Computed values

At the HSE06 level, a Si vacancy with 4 added H atoms near the Si4O5N2/Si(001) interface (depth in Si = 3.4 Å, relative to interface 1) (remark: one site in one model; a nearby site is lower; a lower state of another sort isn't counted; not checked against measurements) shows a binding energy of 4 H atoms with respect to free atoms, positive for bound, Fermi level at the Si valence-band edge of 12.56 eV and an E_b relative to 4 isolated H atoms (E_b > 0 if bound), E_F at the conduction band minimum of Si of 12.24 eV.